Simulation summary

crystal	space group	case	method	remark	result
ZrO$_{2}$ in the tetragonal P42/nmc structure with Ga replacing 6.25% of the cations, charge-balanced by vacancies on 1.56% of the O sites	-	clamped to the polar phase's (001) plane at -2% biaxial strain, in its own lowest orientation, one quasi-random Zr30Ga2O63 cell	r2SCAN+rVV10	not checked against measurements	mean optical permittivity 5.04
amorphous SiO$_{2}$ with 4.1 OH per 100 Å² of surface	-	reaction [C4H9O3P]H* + MoOCl4 → [C4H9O3P]MoOCl3* + HCl at a full inhibitor layer of butylphosphonic acid (bound by BuPO3H2 + OH* → PC4H10O3* + H2O; 3.4 per nm²), less one molecule per cell,, 1.45 nm² cell	optB88-vdW//r2SCAN+rVV10	not checked against measurements; from a constrained structure, not a true saddle; one patch of a glass that a learned potential made; the products lie above the transition state; the slab has a lower form	transition-state energy (relative to the separated reactants) -0.23 eV
t-phase (P42/nmc) ZrO$_{2}$ with Y and Ga dopants on 6.25% and 6.25% of the cation sites and compensating vacancies on 3.12% of the O sublattice	-	stress-free, one quasi-random Zr28Y2Ga2O62 cell	HSE06 on r2SCAN+rVV10 geometries	the same calculation in r2SCAN+rVV10 missed its lab check	energy relative to the polar Pca21 phase -22.5 meV per formula unit
aqueous cleavage of the Si-H bond of SiH-H on an edge of a ten-atom cage cut from silicon and capped with H, as on a (100) face (a cluster model of silicon) by OH⁻	-	3 further explicit waters, etchant at 1 mol/L, associative path	ωB97M-V/SMD//B3LYP-D4	this method missed its lab check	electronic energy of the reactant complex relative to the separated reactants -24.0 kJ/mol; electronic energy of the first transition state relative to the separated reactants (Si-O forms) -19.8 kJ/mol; electronic energy of the first intermediate relative to the separated reactants (adduct) -47.1 kJ/mol; electronic energy of the second transition state relative to the separated reactants (Si-H breaks) 0.4 kJ/mol; electronic energy of the second intermediate relative to the separated reactants (with the bond broken and a new group on the center) -3.3 kJ/mol; electronic energy of the third transition state relative to the separated reactants (H transfer) 0.1 kJ/mol
gas-phase dissociative ionization e⁻ + Et2O → CH3CH2OCH2⁺ + CH3 + 2 e⁻	-	parent molecule: diethyl ether	ωB97M-V//ωB97X-D3(BJ)	-	thermochemical threshold energy at 0 K 10.41 eV
polar o-ZrO$_{2}$ with 3.12% of the cations replaced by Ca and 1.56% of the O sites left vacant as compensation	-	(001) film at +3% biaxial strain, one quasi-random Zr31CaO63 cell, lowest unconstrained path found for polarization reversal in 32 formula units	GGA-PBEsol	not checked against measurements; the path passes a structure below both polar states; its saddle is one of uniform reversal	switching barrier 7.2 meV per formula unit
substrate-free film with 6 layers of cations cut parallel to (100) from a theta-phase Al$_{2}$O$_{3}$ crystal (C2/m)	-	indexed on a 11.8 × 2.9 × 5.6 Å cell, bare	r2SCAN+rVV10	not checked against measurements	surface energy (mean of both faces) 1.00 J/m2; energy relative to the bulk α (corundum, R-3c) phase 246.0 meV per cation; energy of the crystal that it was cut from relative to the bulk α (corundum, R-3c) phase 76.9 meV per cation; magnitude of the difference between its faces' vacuum levels 0.00 eV
reaction Ti(CH3CH(CH3)O)4* → Ti(CH3CH(CH3)O)3(CH3C(CH3)O)* + H* on Al-terminated γ-TiAl(110)	-	-	rev-vdW-DF2	-	C-H distance in the transition state (breaking bond) 1.92 Å; magnitude of the transition state's imaginary frequency (rigid slab) 608 cm-1; net Bader charge on the adsorbate in the transition state -2.45 e; zero-point correction to the forward barrier -0.26 eV
4H-silicon carbide	P6$_{3}$mc	complex of a N substitutional on C and a N interstitial defect, 4H polytype, charge +1, spin 1/2, on the quasi-cubic site of C, about Cs symmetry, nucleus: Si with 4 C at 1.80 to 1.88 Å, 1.8 Å from the atom with the most spin, mean of 2 alike	DD-PBE0 on HSE06 geometries	the isotropic part lacks core polarization	isotropic ²⁹Si hyperfine coupling a 31.3 MHz; axial ²⁹Si hyperfine coupling b (A∥ = a + 2b) 0.81 MHz
an O vacancy with added 2 F near the interface of amorphous HfO2 on amorphous InGaZn4O7	-	1.0 Å into the amorphous HfO2 from interface 1	HSE06 hybrid DFT	one site in one model; not checked against measurements	binding energy (positive if bound) relative to 2 free F atoms (charge 0 before and after) 10.92 eV
hydroxylated MgO(111), with 13.1 bridging OH per nm²	-	band of the antisymmetric C-H stretch of CH3 bonded to Si (6 modes per cell) at the reacting site after the step O-H* + SiMe3(NMe2) → O-SiMe3* + HNMe2, 0.9 nm² cell	r2SCAN+rVV10	such values missed their lab check in r2SCAN+rVV10; the product may have lower forms	harmonic wavenumber (intensity-weighted mean) 3075 cm-1; anharmonic wavenumber (Morse estimate) 2946 cm-1; harmonic wavenumber with D in place of H 2275 cm-1
bare RuAl(110) surface	-	C atom (bonded to 2 H, and to 2 Ru and Al of the surface) of intact adsorbed CH2, coverage 1.00 per nm²	r2SCAN ΔSCF on r2SCAN+rVV10 geometries	its lab check passed, but had no case like this	core-level C 1s binding energy (from the Fermi level, calibrated to one measured line) 283.09 eV
zirconium dioxide	Pca2$_{1}$	Ce substitutional on Zr	DD-RSH-CAM	-	distance from the Ce atom to its nearest neighbour, O (charge -3) 2.26 Å; displacement of the Ce atom from the lattice site (charge -3) 0.23 Å
gas-phase reaction SnCl3(acac) → SnCl3 + acac	-	acac: acetylacetonato	CCSD(T)//PBE0-D3(BJ)	not checked against measurements	bond dissociation enthalpy at 298 K 304.4 kJ/mol
calcium orthostannate	Pbca	-	GGA-PBEsol	-	static dielectric constant (at 0 K) 13.3
CaCu$_{2}$Ge$_{2}$	I4/mmm	r2SCAN structure	PBEsol + Boltzmann transport with a constant mean free path	the same calculation in r2SCAN missed its lab check	apparent carrier density from the size of the mean Hall coefficient at 295 K 5.95 ×10²² cm⁻³; Hall mobility at 295 K per nm of mean free path 0.852 cm²/(V s)
the reaction SiH4* → SiH3* + H* on Ni-terminated δ-Ni2Si(100) (axes b < a < c) precovered with 1.9 (EtCp) per nm²	-	1.57 nm² cell	optB88-vdW//rev-vdW-DF2	the same calculation in rev-vdW-DF2 missed its lab check on clean surfaces' barriers; it may split as it lands; the top lies below the separated reactants or products	activation barrier from the adsorbed reactant 0.05 eV
clean Ru(0001)	-	surface Ru atom (bonded to 9 Ru, and to Cl and Hf of the adsorbate; 0.1 Å above the adsorbate-free surface's top heavy atom; one of 2 alike) beside the adsorbed product of the step HfCl4 → HfCl3* + Cl*, coverage 0.99 per nm²	RPBE ΔSCF on r2SCAN+rVV10 geometries	its lab check passed, but had no case like this; the product may have lower forms	core-level Ru 3d5/2 binding energy (from the Fermi level, calibrated to one measured line) 279.73 eV; core-level Ru 3d5/2 binding-energy shift (relative to the substrate's own line) -0.26 eV
GaCl(PH$_{3}$) → Ga(PH$_{3}$) + Cl (gas phase)	-	-	PBE0-D3(BJ)//ωB97X-D3(BJ)	not checked against measurements	bond dissociation energy at 0 K 4.58 eV
beta-Si3N4	P63/m	P on N's site, charge +2, on the N site with 3 Si at 1.73 Å, atom: P with 1 N at 1.85 Å and 3 Si at 2.19 Å, part of the defect	PBEsol ΔSCF on r2SCAN geometries	such values missed their lab check, which had only other elements	core-level P 2p binding-energy shift (relative to P on Si's site at charge +1) -2.76 eV
Mo(N(CH3)2)4 adsorbed on Mo(111)	-	-	detailed balance with unit sticking on rev-vdW-DF2	this method missed its lab check on binding energies	log10 of the desorption rate constant in s⁻¹ (200 °C) -16.0; log10 of the desorption rate constant in s⁻¹ (300 °C) -9.5; log10 of the desorption rate constant in s⁻¹ (400 °C) -5.0
Hf(NMe2)4 adsorbed on Si0.5Ge0.5(100)-(2×1), with one Cl on each dimer atom	-	coverage 0.82 per nm², intact	r2SCAN+rVV10	one random arrangement of the alloy; at best metastable, as a reacted form is lower in r2SCAN+rVV10	shortest bond from adsorbate Hf to surface Cl 2.77 Å; shortest bond from adsorbate N to surface Si 1.88 Å; largest change in Hf-N bond length on adsorption 0.288 Å; largest change in C-N bond length on adsorption 0.040 Å; largest change in C-H bond length on adsorption -0.015 Å
Zr$_{3}$Te	I$\bar{4}$	-	r2SCAN meta-GGA	-	lattice constant a 11.395 Å; lattice constant c 5.663 Å
added K atom in a-Y$_{2}$O$_{3}$	-	charge +1, mean over cells' lowest sites	r2SCAN meta-GGA	a learned potential made the glass	Bader charge of K 0.77 e; net spin moment 0 μB
Cu(110) + 5.6 Br/nm² (adsorbed on the bare surface)	-	reaction 1/2 Br2(g) → Br(surface), 0.72 nm² cell	rev-vdW-DF2//r2SCAN+rVV10	r2SCAN+rVV10 missed its lab check	mean reaction energy (from zero up to this coverage) -2.06 eV; mean reaction energy (from 2.8 per nm² up to this coverage) -2.09 eV
CO on GaN(0001) terminated by a 3:1 mix of OH and H$_{2}$O on the top Ga atoms	-	coverage 0.95 per nm², intact	HSE06-D3//r2SCAN+rVV10	not checked against measurements; the slab has an unscreened polarization field; the surface is metastable, as it has a lower form; at best metastable, as a reacted form is lower in r2SCAN+rVV10	adsorption energy (negative if bound) -0.21 eV
isolated Ti⁰–Cr⁰ atom pair	-	lowest electronic state found, spin-unrestricted	scalar-relativistic r2SCAN	-	net number of unpaired spins (1.1 Å apart) 0.00; net number of unpaired spins (1.2 Å apart) 0.00; net number of unpaired spins (1.3 Å apart) 2; net number of unpaired spins (1.4 Å apart) 2; net number of unpaired spins (1.5 Å apart) 2
electron-impact fragmentation of WCl$_{3}$Br$_{2}$ gas into the cation WCl$_{3}$Br⁺ and the atomic anion Br⁻	-	-	r2SCAN-D4//ωB97X-D3(BJ)	not checked against measurements	thermochemical threshold energy at 0 K 6.82 eV
clean W(110)	-	MoOCl4 adsorbed on a full inhibitor layer of butanethiol (bound by BuSH → C4H9* + S* + ½ H2; 2.7 per nm²), less one molecule per cell,, 1.48 nm² cell	rev-vdW-DF2//r2SCAN+rVV10	not checked against measurements	molecular adsorption energy (negative if bound) -4.61 eV
an adlayer of EtCp on Co(0001)	-	0.85 nm² cell	rev-vdW-DF2	-	work function (1.2 per nm²) 4.07 eV; mean Bader charge per adsorbate (1.2 per nm²) -0.49 e; work function (2.4 per nm²) 3.63 eV; mean Bader charge per adsorbate (2.4 per nm²) -0.58 e; work function (3.5 per nm²) 3.58 eV; mean Bader charge per adsorbate (3.5 per nm²) -0.59 e
amorphous InGaZnO$_{4}$ generated with a cooling rate of 270 K/ps	-	In atom (with a share of the trapped electrons; neighbours O at 2.20, 2.23 and 2.25 Å; nearest metal Zn at 2.69 Å; 4.03 Å from the defect) at interstitial H (charge -1; as a hydroxyl; nearest metals Zn at 2.5 Å, Ga at 2.8 Å, In at 2.9 Å, Zn at 3.0 Å and Ga at 3.1 Å)	LAK ΔSCF on r2SCAN geometries	not checked against measurements; a learned potential made the glass; metals trap two of the electrons, and in HSE06 such forms are almost never as stable as charge +1; includes a lasting rearrangement of the glass; without the cell's charged background, about 0.2 eV higher per unit of positive charge	core-level In 3d binding-energy shift (relative to its element's mean in the defect-free film) -0.25 eV
isolated Co⁰–Te⁰ atom pair	-	lowest electronic state found	scalar-relativistic r2SCAN	-	highest occupied orbital energy (1.3 Å apart) -5.26 eV; highest occupied orbital energy (1.4 Å apart) -5.46 eV; highest occupied orbital energy (1.5 Å apart) -5.63 eV; highest occupied orbital energy (1.6 Å apart) -5.57 eV; highest occupied orbital energy (1.8 Å apart) -5.56 eV; highest occupied orbital energy (2 Å apart) -5.51 eV